Compound  Case  Functional  Remark  Theoretical initial thin-slab band gap including surface states [eV]  pre-reaction highest occupied energy level of the slab with respect to vacuum [eV]  Slab conduction band minimum (CBM) including surface states, relative to vacuum, before reaction [eV]  Theoretical electronic band gap of the thin slab in the transition structure, with surface states included [eV]  Theoretical E<sub>LUMO</sub> − E<sub>HOMO</sub> of the reacted thin slab (surface states counted, any gas product removed) [eV]  Slab HOMO energy vs. vacuum after reaction, with any gas-phase product removed [eV]
hydrogen-terminated silicon (111) with one Si-H bond per top-layer atom  etch step (*Si)3Si• + HCl(g) → (*Si)3SiCl + H(g) (the dangling bond taking Cl from HCl), 1.15 nm² slab model  HSE06-D3(BJ)//r2SCAN+rVV10  its k-points omit Γ, so the gap may be too wide  1.50  -5.30  -3.80  1.83  1.85  -5.50